Simulation summary

DFT (PBEsol) run on MoRu5 (P-62m) finished: lowest Γ-point phonon frequency excluding acoustic modes (imaginary reported as negative) = 170.8 cm⁻¹
SevenNet-l3i5 (machine-learned potential) run on ZrTaIr2 (Pm) finished: lowest Γ-point phonon frequency excluding acoustic modes (imaginary reported as negative) = 54.14 cm⁻¹
PBEsol+SOC run on L21 NbCo2Al finished: total magnetic moment per atom = 0.50 μB per atom [experimental value: saturation moment per atom = 0.338 μB (L2_1)]
TPSS run on B4P2BiSb (P-4m2) finished: formation enthalpy = 0.28 eV per atom
DD-RSH-CAM run on orthorhombic-I hafnium(IV) oxide finished: calculated min. direct gap = 7.217 eV [experimental value: HfO2 (phase not stated): smallest direct gap = 5.9 eV]
TPSS run on AlB2-type VB2 (P6/mmm) finished: electronic density of states near the Fermi level (within about 0.4 eV) = 0.389 states/eV per atom
DFT (PBEsol) run on Nb3V2CN4 (P3m1) finished: electronic density of states near the Fermi level (within about 0.2 eV) = 0.385 states/eV per atom
PET-OMat-S+D3(BJ) (machine-learned potential) run on Be4Zn4S7Se (P3m1) (remark: without LO-TO splitting) finished: highest optical phonon frequency at Γ = 633 cm⁻¹